With PET-OMat-S (machine-learned potential), we obtain for the (001) surface of Ti2C (Fd-3m) (6.4 Å film) a γ_surf of 1.8 J/m^2.